Calculated properties

At the r2SCAN+rVV10 level, a surface Al atom (bonded to 3 N, and to N of the adsorbate; level with the adsorbate-free surface's top heavy atom) beside intact adsorbed HNMe2 on clean AlN(10-10) (adsorbed at a surface density of 1.08 × 10¹⁴ per cm²) shows a shortest Al–N bond length of 1.79 Å, a largest bonded Al–N distance of 1.89 Å and an Al–N(ads) bond length of 1.99 Å.